First-principles data

crystal  symmetry  system  method  volume per atom [Å³/atom]
Al₃NiTa₂  P6₃/mmc  -  r²SCAN+rVV10  14.5
As₂BaMg₂  I4/mmm  -  PET-OMAD-S (machine-learned potential)  25.2
Ag₄V₃  P6/mmm  -  HSE  15.5
CsNbCl6  R-3  at 8 GPa  r²SCAN  22.8